Simulation summary

According to r²SCAN+rVV10, Ba8As5O (space group I-4) has a Ba 5d partial density of states at the Fermi level per eV per Ba atom of 0.23, an As 4s partial density of states at the Fermi level per eV per As atom of 0.005, an As 4p partial density of states at the Fermi level per eV per As atom of 1.46 and an O 2p partial density of states at the Fermi level per eV per O atom of 0.049.

According to r²SCAN, cubic CuNi₂Te₄ (space group Fd3̄m) has a Cu 3d partial density of states at the Fermi level per eV per Cu atom of 0.15, a Ni 3d partial density of states at the Fermi level per eV per Ni atom of 0.57, a Te 5s partial density of states at the Fermi level per eV per Te atom of 0.030 and a Te 5p partial density of states at the Fermi level per eV per Te atom of 0.49.

At the r²SCAN level, orthorhombic AuRhSr₂ (space group Amm2) shows a Sr 4d partial density of states at the Fermi level per eV per Sr atom of 0.17, a Rh 4d partial density of states at the Fermi level per eV per Rh atom of 0.36 and an Au 5d partial density of states at the Fermi level per eV per Au atom of 0.043.

According to r²SCAN, orthorhombic FeIrZn (space group Imm2) has a Fe 3d partial density of states at the Fermi level per eV per Fe atom of 0.94, an Ir 5d partial density of states at the Fermi level per eV per Ir atom of 0.46 and a Zn 3d partial density of states at the Fermi level per eV per Zn atom of 0.019.

According to r²SCAN, BaSrAgGe (space group F-43m) has a Ba 5d partial density of states at the Fermi level per eV per Ba atom of 0.47, a Sr 4d partial density of states at the Fermi level per eV per Sr atom of 0.48, an Ag 4d partial density of states at the Fermi level per eV per Ag atom of 0.048, a Ge 4s partial density of states at the Fermi level per eV per Ge atom of 0.017 and a Ge 4p partial density of states at the Fermi level per eV per Ge atom of 1.51.

At the r²SCAN level, tetragonal Ca₂O₄Rh (space group I4₁/acd) shows a Ca 3d partial density of states at the Fermi level per eV per Ca atom of 0.031, a Rh 4d partial density of states at the Fermi level per eV per Rh atom of 1.59 and an O 2p partial density of states at the Fermi level per eV per O atom of 0.29.

At the r²SCAN level, orthorhombic IrRh₅Zn₆ (space group Cmmm) shows a Rh 4d partial density of states at the Fermi level per eV per Rh atom of 0.78, an Ir 5d partial density of states at the Fermi level per eV per Ir atom of 0.95 and a Zn 3d partial density of states at the Fermi level per eV per Zn atom of 0.027.

At the r²SCAN level, orthorhombic AgAuZn₁₄ (space group Amm2) shows an Ag 4d partial density of states at the Fermi level per eV per Ag atom of 0.033, an Au 5d partial density of states at the Fermi level per eV per Au atom of 0.046 and a Zn 3d partial density of states at the Fermi level per eV per Zn atom of 0.005.

At the r²SCAN level, orthorhombic AlGa₂Ge₂IrSc₃ (space group Amm2) shows a Ge 4p partial density of states at the Fermi level per eV per Ge atom of 0.062.

According to r²SCAN, TaRhIrPd (space group Pmmm) has a Ta 5d partial density of states at the Fermi level per eV per Ta atom of 0.19, a Rh 4d partial density of states at the Fermi level per eV per Rh atom of 1.10, an Ir 5d partial density of states at the Fermi level per eV per Ir atom of 0.90 and a Pd 4d partial density of states at the Fermi level per eV per Pd atom of 0.66.

At the r²SCAN level, orthorhombic Ge₂Mg₅Sr (space group Immm) shows a Sr 4d partial density of states at the Fermi level per eV per Sr atom of 0.39, a Ge 4s partial density of states at the Fermi level per eV per Ge atom of 0.036 and a Ge 4p partial density of states at the Fermi level per eV per Ge atom of 0.33.

According to r²SCAN, hexagonal HfInPd (space group P6̄2m) has a Hf 5d partial density of states at the Fermi level per eV per Hf atom of 0.71, a Pd 4d partial density of states at the Fermi level per eV per Pd atom of 0.17, an In 5s partial density of states at the Fermi level per eV per In atom of 0.020 and an In 5p partial density of states at the Fermi level per eV per In atom of 0.13.

At the r²SCAN level, orthorhombic InIrPdZn (space group Pmmm) shows an Ir 5d partial density of states at the Fermi level per eV per Ir atom of 0.48, a Pd 4d partial density of states at the Fermi level per eV per Pd atom of 0.083, a Zn 3d partial density of states at the Fermi level per eV per Zn atom of 0.010, an In 5s partial density of states at the Fermi level per eV per In atom of 0.045 and an In 5p partial density of states at the Fermi level per eV per In atom of 0.20.

At the r²SCAN level, tetragonal Fe₃Mn₂ (space group P4/mmm) shows a Mn 3d partial density of states at the Fermi level per eV per Mn atom of 0.28 and a Fe 3d partial density of states at the Fermi level per eV per Fe atom of 0.54.

According to r²SCAN, tetragonal Cu₄Sc₅Zn (space group P4/mmm) has a Sc 3d partial density of states at the Fermi level per eV per Sc atom of 0.81, a Cu 3d partial density of states at the Fermi level per eV per Cu atom of 0.11 and a Zn 3d partial density of states at the Fermi level per eV per Zn atom of 0.014.

At the r²SCAN level, CaCu2Al2 (space group P4/nmm) shows a Ca 3d partial density of states at the Fermi level per eV per Ca atom of 0.49, a Cu 3d partial density of states at the Fermi level per eV per Cu atom of 0.10 and an Al 3p partial density of states at the Fermi level per eV per Al atom of 0.57.

At the r²SCAN+rVV10 level, orthorhombic BiSb₄Sc₅ (space group Immm) shows a Sc 3d partial density of states at the Fermi level per eV per Sc atom of 0.20, a Bi 6s partial density of states at the Fermi level per eV per Bi atom of 0.001, a Bi 6p partial density of states at the Fermi level per eV per Bi atom of 0.096, a Sb 5s partial density of states at the Fermi level per eV per Sb atom of 0.001 and a Sb 5p partial density of states at the Fermi level per eV per Sb atom of 0.077.

At the r²SCAN level, tetragonal Ag₃Pd₄Zn (space group I4/mmm) shows a Pd 4d partial density of states at the Fermi level per eV per Pd atom of 0.17, an Ag 4d partial density of states at the Fermi level per eV per Ag atom of 0.056 and a Zn 3d partial density of states at the Fermi level per eV per Zn atom of 0.007.

At the r²SCAN level, rhombohedral CrMn₄Se₈ (space group R3̄m) shows a Mn 3d partial density of states at the Fermi level per eV per Mn atom of 0.24, a Cr 3d partial density of states at the Fermi level per eV per Cr atom of 0.35 and a Se 4p partial density of states at the Fermi level per eV per Se atom of 0.29.

At the r²SCAN level, tetragonal AgAu₃La₂Zn₄ (space group P4̄m2) shows a La 5d partial density of states at the Fermi level per eV per La atom of 1.38, a La 4f partial density of states at the Fermi level per eV per La atom of 0.17, an Ag 4d partial density of states at the Fermi level per eV per Ag atom of 0.051, an Au 5d partial density of states at the Fermi level per eV per Au atom of 0.074 and a Zn 3d partial density of states at the Fermi level per eV per Zn atom of 0.009.

At the r²SCAN level, rhombohedral Al₄IrPd₃ (space group R3) shows an Ir 5d partial density of states at the Fermi level per eV per Ir atom of 0.52, a Pd 4d partial density of states at the Fermi level per eV per Pd atom of 0.20 and an Al 3p partial density of states at the Fermi level per eV per Al atom of 0.36.

According to r²SCAN, tetragonal AlB₂Rh₅Y₂ (space group P4/mbm) has an Y 4d partial density of states at the Fermi level per eV per Y atom of 0.26, a Rh 4d partial density of states at the Fermi level per eV per Rh atom of 0.26, an Al 3p partial density of states at the Fermi level per eV per Al atom of 0.18 and a B 2p partial density of states at the Fermi level per eV per B atom of 0.17.

At the r²SCAN level, hexagonal C₂Hf₄InP (space group P6̄m2) shows a Hf 5d partial density of states at the Fermi level per eV per Hf atom of 0.56, an In 5s partial density of states at the Fermi level per eV per In atom of 0.027, an In 5p partial density of states at the Fermi level per eV per In atom of 0.16, a C 2p partial density of states at the Fermi level per eV per C atom of 0.070 and a P 3p partial density of states at the Fermi level per eV per P atom of 0.19.

According to r²SCAN, tetragonal NdScSi (space group I4/mmm) has a Nd 5d partial density of states at the Fermi level per eV per Nd atom of 0.50, a Sc 3d partial density of states at the Fermi level per eV per Sc atom of 0.80 and a Si 3p partial density of states at the Fermi level per eV per Si atom of 0.10.